First-principles data

Calculations on Ir(Mg)[0] in tetragonal Mg-Nb-Ir compound MgNb2Ir3 (#123) (24-atom supercell, elemental reference states) with HSE06 (remark: doubtful: it includes the strain energy of another functional's geometry) yield a formation enthalpy of 2.4 eV.

Calculations on a (001)-oriented surface of monoclinic Mg-Pt-Ag compound Mg6Pt5Ag (#10) (t_film = 6.8 Å) with HSE06 yield a calculated band-gap energy of 0.0 eV.

With r2SCAN+SOC, we obtain for Si(Cu) in cubic Cu3AsS4 (#215) (on 1 of 12 sublattice sites) a density of states within about 0.4 eV of the Fermi energy of 0.366 states/eV per atom.

Calculations on W(Te)[0] in trigonal Mo2WS5Te (#156) (supercell of 36 atoms) with LDA (remark: doubtful: the moment doesn't fit the electron count, so bands are partly filled on this k-mesh) yield a net μ_spin per cell of 0.778 Bohr magnetons and a largest local spin magnetic moment μ_spin of 0.272 Bohr magnetons.

Calculations on a (100)-oriented surface of tetragonal strontium titanium nitride SrTiN2 (#129) (t_film = 17.3 Å) with r2SCAN yield a CBM depth below vacuum of 2.1 eV.

With PET-OMat-S (machine-learned potential), we obtain for the (110) surface of FeCoNi3 (I4mm) (6.9 Å film) a specific surface energy of 2.5 J/m^2.

With r2SCAN+D3(BJ), we obtain for Ir substituting for Ga (site 2 of 2) in gamma-GaSe (R3m) (1 in 14) a net μ_spin per cell of 2 Bohr magnetons and a largest local spin magnetic moment μ_spin of 0.907 Bohr magnetons.

Calculations on a (010)-oriented surface of orthorhombic chromium sesquioxide (Cr2O3) (#71) (t_film = 7.7 Å) with LDA+U (remark: not the ground state) yield a magnetic moment per atom of 1.2 Bohr magnetons per atom.